Calculated properties

Q: What does DFT-r2SCAN give for Cu3O4 in Ibam?
A: The density of states at the Fermi level is 0.32 per eV per atom.

Q: What does r²SCAN+rVV10 give for ordered Rb2Te0.5S0.5 in P4/mmm?
A: The effective mass of electrons is 0.35 m_0.

Q: What does DFT-r2SCAN give for Ca3PtIn5 in P-62m?
A: The bulk modulus B_0 is 52 GPa.

Q: What does r²SCAN+U give for Ni2Mn3Ti(PO4)6 in P1?
A: The effective mass of electrons is 1.30 m_0.

Task: estimate the DFT-r2SCAN result for Sc3Co2Sn4 in C2/m.
Answer: resistivity–mean free path product along the worst axis 41.5 ×10⁻¹⁶ Ω m²

Task: estimate the DFT-r2SCAN result for La3W2N6 in I4/mmm.
Answer: resistivity–mean free path product along the worst axis 104 ×10⁻¹⁶ Ω m²

Task: estimate the DFT-r2SCAN result for Pd2InTe in P2_1/c.
Answer: distance between the nearest palladium and tellurium atoms 2.63 Å and distance between the nearest palladium and indium atoms 2.70 Å

Task: estimate the DFT-r2SCAN result for ScHfRuRh in F-43m.
Answer: Sc 3d orbital occupancy per atom 1.8, E_F-referenced center of mass of the occupied Sc 3d partial DOS -2.79 eV, Hf 5d orbital occupancy per atom 2.8, E_F-referenced center of mass of the occupied Hf 5d partial DOS -3.06 eV, Ru 4d orbital occupancy per atom 7.5 and E_F-referenced center of mass of the occupied Ru 4d partial DOS -2.59 eV

Q: What does DFT-r2SCAN give for samarium trihydride (SmH3) in P-3c1?
A: The conduction-band effective mass parallel to the ab plane is 0.44 m_0 and the electron m* (∥ c) is 0.50 m_0.

Task: estimate the r²SCAN+U shifted to the HSE06 gap result for BaMn3(P2O7)2 in P21/c.
Answer: n_b(589 nm) 1.68, 589 nm refractive index along an indicatrix axis inclined at 36° to a 1.68 and n(589 nm) at 14° from c 1.69

Q: What does DFT-HSE06 give for ordered BaIn0.5Ga1.5Sn2 in P-4m2?
A: The calculated electronic band gap is 0.00 eV.

Task: estimate the r²SCAN+U result for Be3Mn4Ge3O12Se in P-43n.
Answer: formation energy per atom -2.19 eV per atom

Task: estimate the DFT-r2SCAN result for Cu2FeSiS4 in I-42m.
Answer: average Bader volume per Cu atom 13.4 Å³, average Bader volume per Fe atom 13.2 Å³, average Bader volume per Si atom 6.2 Å³ and average Bader volume per S atom 24.1 Å³

Q: What does r²SCAN+rVV10 shifted to the HSE06 gap give for C12H10BiBr3N2 in P-1?
A: The refractive index in the long-wavelength limit is 2.03, the ε_∞ is 4.10, the refractive index at 589 nm is 2.15, the Δn (long-wavelength limit) is 0.374, the birefringence at a wavelength of 589 nm is 0.517 and the ν_d is 9.0.

Task: estimate the DFT-r2SCAN result for TbOsGa3 in Pm-3m.
Answer: distance between the nearest osmium and gallium atoms 2.65 Å and distance between the nearest terbium and gallium atoms 2.95 Å

Q: What does r²SCAN+rVV10 give for PaPuSe4 in P4/mmm?
A: The reflectivity (450 nm) is 31 %, the reflectivity (550 nm) is 38 %, the reflectivity (633 nm) is 41 % and the reflectivity (650 nm) is 41 %.

Q: What does r²SCAN shifted to the HSE06 gap give for SrPtP2O7 in Imma?
A: The n (E ∥ a, λ = 589 nm) is 1.95, the n_b(589 nm) is 1.78 and the index of refraction for c-polarized light (589 nm) is 1.80.

Q: What does r²SCAN+rVV10 give for Tl2ZrTe3 in P2_1/m?
A: The distance between the nearest zirconium and tellurium atoms is 2.81 Å and the distance between the nearest thallium and tellurium atoms is 3.26 Å.

Task: estimate the DFT-r2SCAN result for La5CuPb3 in P6_3/mcm.
Answer: 5d-projected local density of states at the Fermi level per eV per lanthanum atom 0.95, 4f-projected local density of states at the Fermi level per eV per lanthanum atom 0.073, 3d-projected local density of states at the Fermi level per eV per copper atom 0.050, 6s-projected local density of states at the Fermi level per eV per lead atom 0.012 and 6p-projected local density of states at the Fermi level per eV per lead atom 0.15

Q: What does DFT-r2SCAN give for Sr2Pd4AgSb3 in P-4m2?
A: The ε″ (interband, 0.5 eV) is 39, the ε″ (interband, 0.75 eV) is 26, the ε″ (interband, 1 eV) is 22, the ε″ (interband, 1.25 eV) is 15, the ε″ (interband, 1.5 eV) is 14 and the ε″ (interband, 2 eV) is 11.

Q: What does DFT-r2SCAN give for TlPd2S3 in P-3m1?
A: The conduction-band effective mass parallel to the ab plane is 0.52 m_0 and the electron m* (∥ c) is 0.43 m_0.

Q: What does r²SCAN+rVV10 give for CsCuHfTe2S in Cmcm?
A: The principal component of the electric field gradient at the cesium site is 9.45 ×10²¹ V/m², the EFG asymmetry (Cs) is 0.07, the abs(C_Q) for Cs is 0.784 MHz, the highest NQR transition frequency for Cs is 0.168 MHz, the principal component of the electric field gradient at the copper site is 3.12 ×10²¹ V/m² and the EFG asymmetry (Cu) is 0.70.

Q: What does r²SCAN+rVV10 give for C5H5ClCuN2O3 in C2/c?
A: The N 2p orbital occupancy per atom is 3.2, the centroid of the occupied N 2p PDOS (E_VBM = 0) is -5.37 eV, the H 1s orbital occupancy per atom is 0.5, the centroid of the occupied H 1s PDOS (E_VBM = 0) is -6.71 eV, the Cl 3p orbital occupancy per atom is 5.6 and the centroid of the occupied Cl 3p PDOS (E_VBM = 0) is -1.47 eV.

Task: estimate the DFT-r2SCAN result for Sc2Pd3Ga in P-3m1.
Answer: CIELAB lightness 69, redness (a*) 14, b* (CIELAB color) 12 and C*_ab 19

Task: estimate the DFT-r2SCAN result for PdCu4Au5 in P4/mmm.
Answer: CIELAB lightness 84, redness (a*) 1, b* (CIELAB color) 10 and C*_ab 10

Task: estimate the DFT-r2SCAN result for NdAuPb in P63/mmc.
Answer: absorption cross section per particle volume (C_abs/V) for a small sphere immersed in water, 400 to 700 nm 16 μm²/μm³ and absorption cross section per particle volume (C_abs/V) for a small sphere immersed in water, 700 to 1350 nm 5.0 μm²/μm³

Q: What does DFT-r2SCAN give for ZnNbF6 in P-1?
A: The bulk modulus B_0 is 20 GPa.

Q: What does DFT-r2SCAN give for ordered Hf2Ga0.5Al0.5C in P-6m2 (remark: metallic, and in good metals electrons carry most of the heat)?
A: The K/μ is 1.31, the longitudinal speed of sound is 5.30 km s⁻¹, the shear wave velocity is 3.26 km s⁻¹, the mean sound speed is 3.60 km s⁻¹, the T_D is 422 K and the minimal lattice thermal conductivity (k_min) is 1.0 W m⁻¹ K⁻¹.

Task: estimate the DFT-r2SCAN result for Y2ScInN in P4/mmm.
Answer: plasma frequency ω_p 2.99 eV, root mean square (RMS) electron velocity on the Fermi surface 3.92 ×10⁵ m/s, electrical resistivity times electron MFP 21.7 ×10⁻¹⁶ Ω m², lowest Drude plasma frequency 2.95 eV, max. plasma freq. 3.01 eV and product of resistivity and electron mean free path along the most favourable axis 21.5 ×10⁻¹⁶ Ω m²

Task: estimate the DFT-r2SCAN result for EuCo2Si2 in I4/mmm.
Answer: principal component of the electric field gradient at the europium site -8.60 ×10²¹ V/m², EFG asymmetry (Eu) 0.00, abs(C_Q) for Eu 188 MHz, highest NQR transition frequency for Eu 56.3 MHz, principal component of the electric field gradient at the cobalt site -3.42 ×10²¹ V/m² and EFG asymmetry (Co) 0.00

Q: What does r²SCAN+U give for MgMn8Si10O30 in P1?
A: The energy above the hull (EAH) is 46 meV/atom and the theoretical density is 3.59 g/cc.

Q: What does r²SCAN+rVV10 give for GaHCl2 in C2/c?
A: The elastic tensor component C46 is -1.4 GPa.